Simulation summary

r²SCAN predicts that Pb2HgSnTe4 (space group P2/m) has a density of states within about 0.2 eV of the Fermi level of 0.218 states/eV per atom.

OFR2 gives dihafnium silicide (space group I4/mcm) (uniaxially strained by -3% along [100]) a density of states within about 0.2 eV of the Fermi level of 0.407 states/eV per atom, an energy relative to the unstrained cell of 12.50 meV/atom and a uniaxial stress, positive in tension of -7.169 GPa.

HSE06 gives indium(I) selenide (space group P63/mmc) a density of states within about 0.2 eV of the Fermi level of 0.245 states/eV per atom.

SG4 gives YGaSnSi (space group P4/mmm) ((110)-plane biaxial strain: +3%) a density of states within about 0.2 eV of the Fermi level of 0.422 states/eV per atom, an energy relative to the unstrained cell of 15.75 meV/atom and a mean in-plane stress, positive in tension of 4.184 GPa.

LAK predicts that YTi2S4I (space group P4/mmm) (-1% biaxial strain in the (001) plane) has a density of states within about 0.2 eV of the Fermi level of 0.563 states/eV per atom.

r²SCAN gives YPt2Sn (space group P63/mmc) a density of states within about 0.2 eV of the Fermi level of 0.414 states/eV per atom.

TPSS gives Ta3Ru3Pd2 (space group Pmmm) a density of states within about 0.2 eV of the Fermi level of 0.744 states/eV per atom.

PBEsol+SOC gives Nb2FeIr (space group P4/mmm) a density of states within about 0.2 eV of the Fermi level of 1.171 states/eV per atom, a largest spin moment on one atom of 1.270 μB and a largest orbital moment on one atom, in size of 0.110 μB.

LAK predicts that ScPt5As (space group P4/mmm) has a density of states within about 0.2 eV of the Fermi level of 0.203 states/eV per atom.

MS-PBEl gives rock-salt niobium(IV) carbide (space group Fm-3m) ((110)-plane biaxial strain: -0.8%) a density of states within about 0.2 eV of the Fermi level of 0.348 states/eV per atom, a mean Fermi velocity of 8.455 10⁵ m/s, an energy relative to the unstrained cell of 2.885 meV/atom and a mean in-plane stress, positive in tension of -5.175 GPa.

HSEsol gives Sc2SbTe (space group Pmmn) (with the lattice vectors of Sc2SbSe) a density of states within about 0.2 eV of the Fermi level of 0.347 states/eV per atom.

WC gives PdPtNi4B2 (space group Amm2) ((001)-plane biaxial strain: -0.8%) a density of states within about 0.2 eV of the Fermi level of 0.652 states/eV per atom.

BLYP predicts that MoFe2Pt3 (space group P4/mmm) (under biaxial strain of -2.4% in the (001) plane, other dimensions fixed) has a density of states within about 0.2 eV of the Fermi level of 0.702 states/eV per atom, a spin polarisation near the Fermi level of -5.69 % and a largest spin moment on one atom of 2.756 μB.

SCAN+rVV10 predicts that CoZn (space group Pmmn) (remark: doubtful: it relaxed to a cell whose proportions differ from the given one's by over 8%) has a density of states within about 0.2 eV of the Fermi level of 0.480 states/eV per atom, a mean Fermi velocity of 4.561 10⁵ m/s, a spin polarisation near the Fermi level of -22.58 % and a largest spin moment on one atom of 1.482 μB.

r²SCAN gives CoAg (space group R-3m) (at 8 gigapascals) a density of states within about 0.2 eV of the Fermi level of 0.495 states/eV per atom, a mean Fermi velocity of 5.695 10⁵ m/s, a spin polarisation near the Fermi level of -50.19 %, a largest spin moment on one atom of 2.024 μB and an orbital moment of the most magnetic element of 0.094 μB.

r²SCAN gives CrMg6 (space group Fm-3m) (remark: not the ground state) a density of states within about 0.2 eV of the Fermi level of 0.388 states/eV per atom, a shear modulus (Hill average) of 15.30 GPa, a Young's modulus (Hill average) of 40.46 GPa, an elastic constant C11 of 43.29 GPa, an elastic constant C12 of 35.34 GPa and an elastic constant C44 of 34.23 GPa.

r²SCAN predicts that HfTaV2O6 (space group R3) has a density of states within about 0.2 eV of the Fermi level of 0.341 states/eV per atom, a spin polarisation near the Fermi level of 99.25 % and a largest spin moment on one atom of 2.409 μB.

HSE06+D3(BJ) gives TaSn2S2Se4 (space group Cm) a density of states within about 0.2 eV of the Fermi level of 0.172 states/eV per atom.

r²SCAN predicts that Nb3Ga2 (space group P4/mbm) (with the lattice vectors of Hf3Ga2) has a density of states within about 0.2 eV of the Fermi level of 0.455 states/eV per atom.

optPBE-vdW predicts that Hf2Mn3Fe (space group R-3m) has a density of states within about 0.2 eV of the Fermi level of 0.971 states/eV per atom, a spin polarisation near the Fermi level of 32.80 % and a largest spin moment on one atom of 1.523 μB.

vdW-DF3-opt1 gives Sr2Rh2GeSi (space group P4mm) ((001)-plane biaxial strain: -3%) a density of states within about 0.2 eV of the Fermi level of 0.521 states/eV per atom and a mean in-plane stress, positive in tension of -4.043 GPa.

r²SCAN gives cubic Laves phase CaPt2 a density of states within about 0.2 eV of the Fermi level of 0.661 states/eV per atom.

HSEsol predicts that ordered SnS1.5Se0.5 (space group Fmm2) (at 12 gigapascals) has a density of states within about 0.2 eV of the Fermi level of 0.328 states/eV per atom.

SCAN predicts that ScIrCoGe (space group F-43m) (at 20 gigapascals) has a density of states within about 0.2 eV of the Fermi level of 0.254 states/eV per atom, a mean Fermi velocity of 5.493 10⁵ m/s, a spin polarisation near the Fermi level of 88.77 % and a largest spin moment on one atom of 1.256 μB.

vdW-DF3-opt2 predicts that CuAgF2 (space group Pmma) has a density of states within about 0.2 eV of the Fermi level of 0.771 states/eV per atom.

PBEsol predicts that Co2HfSi2 (space group I4/mmm) (uniaxially strained by +3% along [110], zero transverse strain) has a density of states within about 0.2 eV of the Fermi level of 0.587 states/eV per atom, an energy relative to the unstrained cell of 12.56 meV/atom and a uniaxial stress, positive in tension of 9.625 GPa.

PBEsol+SOC predicts that Ta2MnNi (space group P4/mmm) has a density of states within about 0.2 eV of the Fermi level of 0.949 states/eV per atom.

HISS predicts that La2FeGaC (space group P4/mmm) (with the lattice vectors of Sc2FeGaC) has a density of states within about 0.2 eV of the Fermi level of 0.524 states/eV per atom, a spin polarisation near the Fermi level of 28.39 % and a largest spin moment on one atom of 2.333 μB.

LDA predicts that CuIr7 (space group Fm-3m) (-2% biaxial strain in the (001) plane) (remark: doubtful: the average over energy may be far from the value at the Fermi level itself, and can even change the other way) has a density of states within about 0.2 eV of the Fermi level of 1.278 states/eV per atom.

OFR2 gives Ag2CuSn (space group Fm-3m) (at 4 gigapascals) a density of states within about 0.2 eV of the Fermi level of 0.223 states/eV per atom and a mean Fermi velocity of 11.69 10⁵ m/s.

LDA predicts that TaZr3Co4 (space group Pmmm) has a density of states within about 0.2 eV of the Fermi level of 1.150 states/eV per atom and a largest spin moment on one atom of 0.001 μB.

PBEsol predicts that Mo2AlN (space group P63/mmc) has a density of states within about 0.2 eV of the Fermi level of 0.792 states/eV per atom.